Computed values

Crystal	Case	Method	Remark	Mean adsorption energy per O atom (O taken from gaseous H2O minus H2, negative if exothermic) [eV]
Rh(111) surface bearing a layer of atomic O	14.2 × 10¹⁴ O atoms/cm²	RPBE on rescaled rev-vdW-DF2 geometries	the same calculation in rev-vdW-DF2 missed its lab check on pure metals	1.27
layer of atomic O on the TiN(100) surface	5.6 × 10¹⁴ O atoms/cm²	BEEF-vdW on rescaled rev-vdW-DF2 geometries	the same calculation in rev-vdW-DF2 missed its lab check on pure metals; metastable, as a structure with a displaced host atom lies lower	-0.19